[DFT-r2SCAN] YMg2Ni (Cmcm, orthorhombic): elastic constant (C44) = 35.3 GPa, elastic constant (C55) = 57.9 GPa, elastic constant (C66) = 23.0 GPa